Calculated properties

- TbTlS2 (R-3m), p-type carriers: r²SCAN + spin-orbit coupling (PF/τ)_max (300 K) 2.8 ×10¹⁰ W/(m K² s), (PF/τ)_max (600 K) 7.8 ×10¹⁰ W/(m K² s), (PF/τ)_max (900 K) 14 ×10¹⁰ W/(m K² s)
- CuCaTeF (P4/nmm), p-type carriers: HSE06 + spin-orbit coupling maximum S²σ/τ at 300 K for abs(S) ≥ 100 μV/K 6.0 ×10¹⁰ W/(m K² s)